| Crystal | Symmetry | Functional | Result |
|---|---|---|---|
| Zr2ZnAl | Cmmm | DFT-r2SCAN | wavelength (dip in reflectance) 470 nm; reflectance (dip in reflectance) 45 % |
| ZnWO3F2 | Cmcm | DFT-r2SCAN | distance to the next valence band 0.00 eV |
| V4ZnC3 | P63/mmc | DFT-r2SCAN | nearest neighbours (V–C) 1.97 Å; nearest neighbours (V–Zn) 2.73 Å |
| AgCoCr4Se8 | F-43m | DFT-r2SCAN | states at the Fermi level per eV per atom of its element (Ag 4d) 0.27; states at the Fermi level per eV per atom of its element (Co 3d) 1.00; states at the Fermi level per eV per atom of its element (Cr 3d) 0.27; states at the Fermi level per eV per atom of its element (Se 4p) 0.46 |
| NH4NaMnP2O7·3H2O | Cc | r²SCAN+U | elastic constant (C46) 2.7 GPa |
| BaNd2S4 | Pnma | r²SCAN+rVV10 | energy of formation -2.45 eV/atom |
| FeNbTe4 | Pmn21 | r²SCAN+rVV10 | magnetisation 0.082 T; spin polarisation at Fermi level 29 % |
| Ag2ZrTi2S6 | P-31m | DFT-r2SCAN | resistivity times mean free path along worst axis 982 ×10⁻¹⁶ Ω m² |
| LuCuB5O10 | Ibam | DFT-r2SCAN | bulk over shear modulus 2.17; longitudinal sound speed 7.02 km/s; transverse sound speed 3.75 km/s; mean sound speed 4.19 km/s; Debye temperature 585 K; minimum lattice thermal conductivity 1.8 W/(m K) |
| NaSr3RuO6 | R-3c | DFT-r2SCAN | gap slope with pressure -8.9 meV/GPa; theoretical gap slope with log volume 0.93 eV; theoretical least direct gap slope with log volume 0.89 eV; log moment slope with log volume 0.10; hydrostatic bulk modulus 104 GPa |
| Ag5CuF8 | I-4 | DFT-r2SCAN | site moments (Cu) 0.74 μB |
| In2HfF6 | P-3m1 | DFT-r2SCAN | electrons per atom (filled shells, F 2p) 5.5; band centre from the valence band top (filled shells, F 2p) -6.07 eV |
| HgRhPuO6 | P-31c | DFT-r2SCAN | field gradient Vzz (Rh) -2.98 ×10²¹ V/m²; field gradient's asymmetry (Rh) 0.00; field gradient Vzz (O) -7.72 ×10²¹ V/m²; field gradient's asymmetry (O) 0.53; quadrupole coupling size (O) 4.78 MHz; highest NQR line (O) 1.36 MHz |
| Y2PdAu | Amm2 | DFT-r2SCAN | interband ε2 (0.5 eV) 55; interband ε2 (0.75 eV) 61; interband ε2 (1 eV) 35; interband ε2 (1.25 eV) 26; interband ε2 (1.5 eV) 17; interband ε2 (2 eV) 11 |
| Sr4Nb2O9 | P63/m | DFT-r2SCAN | bulk modulus 94 GPa |
| La2Au2Bi | P4/mbm | r²SCAN+rVV10 | states at Fermi level with spin-orbit coupling 0.46 per eV per atom |
| Rb2La2PaS6 | C2/m | r²SCAN+rVV10 | sizes of spin moments (with spin-orbit coupling, Pa) 0.81 μB; net spin moment (with spin-orbit coupling) 0.93 μB per formula unit |
| CuAl2Te3I | Cm | r²SCAN+rVV10 | electrons per atom (filled shells, Cu 3d) 9.9; band centre from the valence band top (filled shells, Cu 3d) -1.94 eV; electrons per atom (filled shells, Al 3p) 1.8; electrons per atom (filled shells, Te 5s) 1.7; band centre from the valence band top (filled shells, Te 5s) -11.68 eV; electrons per atom (filled shells, Te 5p) 4.5 |
| Sm2OSeF2 | P63/m | DFT-r2SCAN | electrons per atom (filled shells, Sm 5d) 1.3; band centre from the valence band top (filled shells, Sm 5d) -3.64 eV; electrons per atom (filled shells, O 2p) 4.9; band centre from the valence band top (filled shells, O 2p) -2.70 eV; electrons per atom (filled shells, Se 4p) 4.8; band centre from the valence band top (filled shells, Se 4p) -1.16 eV |
| NaAgCu2Cl4 | I-42m | DFT-r2SCAN | electron mass (in the ab plane) 0.37 m_e; electron mass (along c) 0.35 m_e |
| Sr6NiPt | P-31c | DFT-r2SCAN | site moments (Ni) 0.10 μB |
| LaYNi4In2 | Pmm2 | DFT-r2SCAN | resistivity times mean free path along worst axis 22.8 ×10⁻¹⁶ Ω m² |
| Ag6InO8Cl | Fm-3m | DFT-r2SCAN | unscreened plasma energy of free electrons 1.86 eV; lowest plasmon 9.52 eV; sunlight absorbed by an opaque piece 67 %; daylight through a 10 nm film 49 %; mean interband ε2 from 800 to 2500 nm 5.5 |
| Sr2MgNbO6 | Fm-3m | DFT-r2SCAN | unscreened plasma energy of free electrons 2.02 eV; lowest plasmon 1.27 eV; width of clear window above plasmon 3.29 eV; sunlight absorbed by an opaque piece 80 %; daylight through a 10 nm film 98 %; mean interband ε2 from 800 to 2500 nm 2.1 |